According to rev-vdW-DF2, the (011) facet of platinum silicide (PtSi) in #62 (outer planes as cut: Pt2/Pt2/Si2/Si2 at depths of 0.0/0.4/1.2/2.2 Å, axes: 5.7 × 3.6 × 6.0 Å) (remark: not checked against measurements) has a work function of 5.21 eV. Experiment gives PtSi (Pnma) a work function of 5.4 eV (approximate mid-value of reported values).

According to rev-vdW-DF2, adsorbed TiF4 on Al-terminated Al3Ti(110) (remark: this method missed its lab check on binding energies) has a harmonic Gibbs free energy of adsorption at 10 Pa and 200 °C of -0.98 eV, a harmonic Gibbs free energy of adsorption at 10 Pa and 300 °C of -0.71 eV and a harmonic Gibbs free energy of adsorption at 10 Pa and 400 °C of -0.44 eV.

At the DFT-r2SCAN level, substitutional Cu at the Ni site of the Σ5 (310)[001] symmetric tilt grain boundary in CsCl-type NiAl (on the Ni site under the strongest compression, 1 solute/0.78 nm²) (remark: not checked against measurements) shows an impurity segregation energy with respect to a substitutional lattice site in bulk NiAl (negative if bound) of 0.02 eV.

According to ωB97X-D3(BJ), the gas-phase reaction MoCl5 + Si(OH)(OSiH3)3 → Mo(OH)Cl4 + SiCl(OSiH3)3 (second reactant: a molecular model of a lone silanol; surface modeled: silica) has a reacting Mo-Cl bond length in reactant 1 of 2.28 Å, a Mayer bond index for the Mo-Cl bond that reacts in the first reactant of 1.13, a Mo partial charge in the first reactant (Hirshfeld scheme) of 0.65 e, a Si–O interatomic distance for the bond undergoing reaction in the second reactant of 1.63 Å, a MBO(Si–O) for the reacting bond in the second reactant of 1.34 and a second reactant's Hirshfeld charge on the reaction-site silicon atom of 0.61 e.

At the HSE06 ΔSCF level, a Ga atom (bonded to 6 O at 1.94 to 2.08 Å; 7.0 Å into the β-Ga2O3 from the interface) in a stack of amorphous Al2O3 on β-Ga2O3(-201) (remark: atoms' shifts narrowly missed their lab check; one small model of the interface; the glass has partly ordered) shows a Ga 2p BE shift vs. the mean BE inside β-Ga2O3 of -0.04 eV.

According to PBEsol on r²SCAN geometries, magnesium on a rhodium site at an antiphase domain boundary lying on (110) in rhodium aluminide (RhAl) in #221 (displacement vector 1/2[1-11], after lateral displacement from the ideal structure) (remark: not checked against measurements) has a segregation energy at the site closest to the fault plane (negative = bound) of -1.163 eV.

According to rev-vdW-DF2, cyclo[CCHCH2CH(O)CHCH]* + * → cyclo[CCHCHCH(O)CHCH]* + H* over Ru(10-15) (remark: this method missed its lab check) has an activation energy (Ea) relative to the adsorbed reactant state of 0.47 eV.

At the r²SCAN on HSE06 geometries level, Si on the Hf site in polar orthorhombic hafnium oxide in #29 (charge +1, spin 1/2, about C1 symmetry, nucleus: Hf with 7 O at 2.01 to 2.48 Å, 2.48 Å from the atom with the most spin) (remark: the electron may be partly the host's own) shows a site spin magnetisation (Voronoi-cell integration) of -0.004 electrons.

According to DFT-PBEsol, H at the Σ17 (530)[001] symmetric tilt grain boundary in bcc Mo (1.15 solute atoms per nm²) (remark: the same calculation in r2SCAN missed its lab check) has an impurity segregation energy at its preferred segregation site, relative to its preferred site in bulk molybdenum (negative if bound) of -0.86 eV.

According to DFT-PBEsol, wurtzite-type ZnO with beryllium substituted on 50% of the cation sites (zero stress, single Zn24Be24O48 SQS, lowest-energy unconstrained switching path found, 48 f.u. reversed) (remark: not checked against measurements) has a ΔEsw (switching barrier) of 37.4 meV per formula unit.

According to PBEsol + defect scattering theory, Ti on Ru's site in RuSi in Pm-3m (remark: not checked against measurements; it's magnetic in only some functionals) has a specific residual resistivity (dilute limit) of 41.5 μΩ cm per at.%.

At the r²SCAN ΔSCF on r²SCAN+rVV10 geometries level, an N atom (bonded to 3 C and Al) of gaseous (ethyldimethylamine)trihydridoaluminium (AlH3(NEtMe2)) (molecule in isolation) (remark: its lab check passed, but lacked some of these elements) shows a N 1s binding energy (referenced to the vacuum level, calibrated to one measured line) of 406.32 eV, a N 1s chemical shift referenced to the nitrogen atom bonded to 3 H in the free NH3 molecule of 0.80 eV, a ΔBE_initial(N 1s) vs. N bonded to 3 H in NH3(g) of 2.47 eV and a screening term in ΔEB(N 1s) relative to N bound to 3 H in NH3(g) of -1.67 eV.